Computed values

At the PBEsol+DMFT level, a (001) film of Co3PtNi2 (about 10 Å thick, with Ru for the outermost Co) shows a largest persistent d-electron local moment in the paramagnet of 1.061 μB, a largest instantaneous d-shell magnetic moment of 1.740 μB and a ratio of the quasiparticle effective mass to the band mass of 2.262.

At the PBEsol+DMFT level, a Vac_Pt^{0} center (next to 8 Pt and 4 Zr) in ZrVPt6 in #123 (32-atom cell) shows a largest persistent d-electron local moment in the paramagnet of 1.566 μB and a largest instantaneous d-shell magnetic moment of 2.305 μB.

At the PBEsol+DMFT level, NbO in #221 shows a largest persistent d-electron local moment in the paramagnet of 0.081 μB and a largest instantaneous d-shell magnetic moment of 1.580 μB.

According to PBEsol+DMFT, Co17Sb in #187 (far pair) has a largest persistent d-electron local moment in the paramagnet of 0.786 μB and a largest instantaneous d-shell magnetic moment of 1.637 μB.

At the PBEsol+DMFT level, a Ta_Ti center in Ti4O5 in #87 (25% Ta) shows a largest persistent d-electron local moment in the paramagnet of 0.214 μB and a largest instantaneous d-shell magnetic moment of 1.434 μB.

According to PBEsol+DMFT, a H_i^{0} center in WMo2VTe8 in #187 (36-atom cell) has a largest persistent d-electron local moment in the paramagnet of 0.481 μB and a largest instantaneous d-shell magnetic moment of 1.911 μB.

According to PBEsol+DMFT, an O_i^{0} center in Ir2CoNiAl4 in #123 (32-atom cell) has a largest persistent d-electron local moment in the paramagnet of 0.589 μB and a largest instantaneous d-shell magnetic moment of 1.433 μB.

At the PBEsol+DMFT level, a (110) slab of TiPtAu in #107 (4.7 Å film) shows a largest persistent d-electron local moment in the paramagnet of 0.207 μB, a largest instantaneous d-shell magnetic moment of 1.597 μB and a ratio of the quasiparticle effective mass to the band mass of 1.176.

At the PBEsol+DMFT level, an Y_Mg center in MgVO2 in #12 (1 in 8) shows a largest persistent d-electron local moment in the paramagnet of 2.886 μB and a largest instantaneous d-shell magnetic moment of 2.964 μB.

At the PBEsol+DMFT level, Ag2NiCr2Se6 in #12 shows a largest persistent d-electron local moment in the paramagnet of 3.278 μB and a largest instantaneous d-shell magnetic moment of 3.493 μB.

At the PBEsol+DMFT level, YMn2Ga2C in P4/mmm shows a largest persistent d-electron local moment in the paramagnet of 1.359 μB and a largest instantaneous d-shell magnetic moment of 2.360 μB.

At the PBEsol+DMFT level, NbCo3 in R-3m shows a largest persistent d-electron local moment in the paramagnet of 0.251 μB, a largest instantaneous d-shell magnetic moment of 1.734 μB and a ratio of the quasiparticle effective mass to the band mass of 1.517.

At the PBEsol+DMFT level, CoNi4 in #12 shows a largest persistent d-electron local moment in the paramagnet of 1.141 μB, a largest instantaneous d-shell magnetic moment of 1.708 μB and a ratio of the quasiparticle effective mass to the band mass of 2.437.

According to PBEsol+DMFT, KLa2MnO5 in #71 has a largest persistent d-electron local moment in the paramagnet of 3.890 μB and a largest instantaneous d-shell magnetic moment of 3.986 μB.

At the PBEsol+DMFT level, a H_N center in Co3N in #182 (1 in 6) shows a largest persistent d-electron local moment in the paramagnet of 0.707 μB and a largest instantaneous d-shell magnetic moment of 1.589 μB.

According to PBEsol+DMFT, Co2CuPtNi3 in P-1 has a largest persistent d-electron local moment in the paramagnet of 1.139 μB, a largest instantaneous d-shell magnetic moment of 1.713 μB and a ratio of the quasiparticle effective mass to the band mass of 2.514.

According to PBEsol+DMFT, a H_i^{0} center in Cr4SbSe8 in #166 (26-atom cell) has a largest persistent d-electron local moment in the paramagnet of 3.405 μB and a largest instantaneous d-shell magnetic moment of 3.610 μB.

At the PBEsol+DMFT level, NbV3Se8 in #44 shows a largest persistent d-electron local moment in the paramagnet of 0.907 μB, a largest instantaneous d-shell magnetic moment of 1.982 μB and a ratio of the quasiparticle effective mass to the band mass of 1.736.

According to PBEsol+DMFT, Ti4MoBi in #12 has a largest persistent d-electron local moment in the paramagnet of 0.122 μB, a largest instantaneous d-shell magnetic moment of 1.723 μB and a ratio of the quasiparticle effective mass to the band mass of 1.177.

At the PBEsol+DMFT level, a V_Co^{0} center in TiCo4Pt in #216 (24-atom cell) shows a largest persistent d-electron local moment in the paramagnet of 0.836 μB and a largest instantaneous d-shell magnetic moment of 1.618 μB.

At the PBEsol+DMFT level, a Vac_Ti^{0} center (site 1 of 2) in Ti3VMn4 in #123 (32-atom cell) shows a largest persistent d-electron local moment in the paramagnet of 0.938 μB and a largest instantaneous d-shell magnetic moment of 2.171 μB.

According to PBEsol+DMFT, HfTiO in #10 has a largest persistent d-electron local moment in the paramagnet of 0.067 μB, a largest instantaneous d-shell magnetic moment of 1.554 μB and a ratio of the quasiparticle effective mass to the band mass of 1.150.

According to PBEsol+DMFT, a Sb_Si center in Cu2MnSiSe4 in #121 (1 in 4) has a largest persistent d-electron local moment in the paramagnet of 4.801 μB and a largest instantaneous d-shell magnetic moment of 4.822 μB.

According to PBEsol+DMFT, cubic BaMoO3 has a largest persistent d-electron local moment in the paramagnet of 0.618 μB and a largest instantaneous d-shell magnetic moment of 1.808 μB.